Calculated properties

At the LDA on PBEsol geometries level, randomly distributed substitutional Ru on Ni sites in orthorhombic NiSi (Pnma, No. 62) (concentration 12% on the nickel sublattice, 6.2 per 100 sites overall) (remark: a cell changed shape, which a film might not allow) shows a density of states at the Fermi level of 0.27 states/(eV atom).
At the r2SCAN on PBEsol geometries level, randomly placed Al atoms on La sites in Al2La (Fd-3m) (5.9 per 100 lattice sites, or 18% of the La sites) shows a density of states at the Fermi level of 0.59 states/(eV atom).
At the PBEsol on rescaled r2SCAN geometries level, a free-standing 2.31 nm thick (111) film of TiAl (P4/mmm) (indices of the four-atom cell, 10 atomic layers) (remark: a lower magnetic state may have been missed; functionals differ widely on its moments) shows a density of states at the Fermi level of 0.946 states/(eV atom).
At the DFT-PBEsol level, randomly placed Cu atoms on Ir sites in Ir (Fm-3m) (12.0 per 100 lattice sites) shows a density of states at the Fermi level of 0.95 states/(eV atom).
At the RPBE on rescaled r2SCAN geometries level, a freestanding nanowire (growth direction [10-10], diameter 0.44 nm) of trigonal Ta2N (P-3m1, No. 164) (6 atoms per unit cell, composition Ta4N2) (remark: functionals differ widely on its moments; another spin state competes) shows a density of states at the Fermi level of 0.808 states/(eV atom).
At the DFT-r2SCAN level, a free-standing 0.84 nm thick (100) film of Cu3Al (Pmmn) (with the a axis shorter than b, 4 atomic layers) shows a density of states at the Fermi level of 0.337 states/(eV atom).
According to DFT-PBEsol, randomly distributed substitutional Nb on Al sites in cubic RuAl (Pm-3m, No. 221) (concentration 6% on the aluminum sublattice, 2.8 per 100 sites overall) has a density of states at the Fermi level of 0.78 states/(eV atom).
According to DFT-r2SCAN, a free-standing (001) nanofilm (thickness 0.71 nm) of orthorhombic TiSi2 (Cmcm, No. 63) (4-atomic-layer-thick film) has a density of states at the Fermi level of 0.470 states/(eV atom).
According to r2SCAN on PBEsol geometries, disorder due to antisite defects in cubic CoSi2 (Fm-3m, No. 225) (Bragg–Williams order parameter 0.74, with 1 for perfect order and 0 for complete disorder, initialized ferromagnetically) (remark: not fully relaxed; this functional tends to overestimate metals' moments) has a density of states at the Fermi level of 0.33 states/(eV atom) and an excess energy per atom over the defect-free crystal of 0.199 eV per atom.
According to DFT-r2SCAN, a free-standing (111) nanofilm (thickness 0.76 nm) of cubic CoSi (P2_13, No. 198) (12 atomic layers, inequivalent faces, top face Co-terminated and cut 0.71 Å above the next Si layer, with an ordered H overlayer of 3 atoms/nm² on the top face) (remark: magnetic here, unlike the bulk, perhaps spuriously; functionals differ widely on its moments) has a DOS at EF per conductor atom of 0.106 states/(eV atom).
At the PBEsol + non-self-consistent spin-orbit coupling on rescaled r2SCAN geometries level, a free-standing (111) nanofilm (thickness 0.43 nm) of cubic OsAl (Pm-3m, No. 221) (atomic layers: 5, termination: Al on both faces) (remark: functionals differ widely on its moments) shows a density of states at the Fermi level of 0.845 states/(eV atom).
According to DFT-r2SCAN, a freestanding nanowire (growth direction [001], diameter 0.48 nm) of tetragonal W2N (I4_1/amd, No. 141) (12 atoms per unit cell, composition W8N4) (remark: magnetic here, unlike the bulk, perhaps spuriously; functionals differ widely on its moments; another spin state competes) has an electronic DOS per atom at the Fermi energy (smearing applied, Fermi energy in the bandgap) of 0.0459 states/(eV atom).
According to LDA on PBEsol geometries, randomly distributed substitutional Hf on Cu sites in cubic Cu (Fm-3m, No. 225) (defect-to-lattice-site ratio 12.0:100) has a density of states at the Fermi level of 0.41 states/(eV atom).
At the PBEsol + non-self-consistent spin-orbit coupling on rescaled r2SCAN geometries level, a freestanding nanowire (growth direction [10-10], diameter 0.82 nm) of hexagonal TaSi2 (P6_222, No. 180) (30 atoms per unit cell, composition Ta10Si20) shows a density of states at the Fermi level of 0.592 states/(eV atom).
According to DFT-r2SCAN, a free-standing (11-20) nanofilm (thickness 0.42 nm) of trigonal Pd2Al3 (P-3m1, No. 164) (2-atomic-layer-thick film) has a density of states at the Fermi level of 0.720 states/(eV atom).
According to r2SCAN on PBEsol geometries, randomly placed Si atoms on Ca sites in CaSi2 (R-3m) (6.1 per 100 lattice sites, or 18% of the Ca sites) (remark: many defects may have changed form on relaxing; not fully relaxed) has a density of states at the Fermi level of 0.23 states/(eV atom).
At the r2SCAN on PBEsol geometries level, randomly distributed substitutional Cu on Al sites in cubic Al3Sc (Pm-3m, No. 221) (concentration 16% on the aluminum sublattice, 12.0 per 100 sites overall) shows a density of states at the Fermi level of 0.32 states/(eV atom).
At the r2SCAN on PBEsol geometries level, a random distribution of interstitial oxygen in orthorhombic Co2Si (Pnma, No. 62) (12.0 per 100 host sites, ferromagnetic initial configuration) (remark: any ferromagnetism of this host is weak, and may not be real; this functional tends to overestimate metals' moments) shows a density of states at the Fermi level of 0.46 states/(eV atom).
At the PBEsol on rescaled r2SCAN geometries level, a freestanding nanowire (growth direction [2-1-10], diameter 0.61 nm) of hexagonal Ti (P6_3/mmc, No. 194) (5 atoms/cell) (remark: partly reconstructed from the ideal cut) shows a density of states at the Fermi level of 1.30 states/(eV atom).
According to PBEsol + non-self-consistent spin-orbit coupling on rescaled r2SCAN geometries, a free-standing 2 nm thick (101) film of Al3Zr (I4/mmm) (D023 structure, 41 atomic layers, both faces Al-terminated and cut 0.49 Å above the next Al layer) has a density of states at the Fermi level of 0.457 states/(eV atom).
At the r2SCAN on PBEsol geometries level, randomly placed F atoms on N sites in TiN (Fm-3m) (2.9 per 100 lattice sites, or 6% of the N sites) shows a density of states at the Fermi level of 0.40 states/(eV atom).
According to DFT-PBEsol, randomly placed As atoms on Al sites in Al (Fm-3m) (12.0 per 100 lattice sites) has a density of states at the Fermi level of 0.41 states/(eV atom).
At the LDA on PBEsol geometries level, randomly distributed substitutional In on Rh sites in cubic Rh (Fm-3m, No. 225) (defect-to-lattice-site ratio 12.0:100) shows a density of states at the Fermi level of 1.2 states/(eV atom).
At the r2SCAN on PBEsol geometries level, randomly distributed substitutional Nb on Al sites in cubic NiAl (Pm-3m, No. 221) (24% of Al sites or 11.8 defects per 100 total sites, initial magnetic moments parallel) (remark: this functional tends to overestimate metals' moments) shows a density of states at the Fermi level of 0.54 states/(eV atom).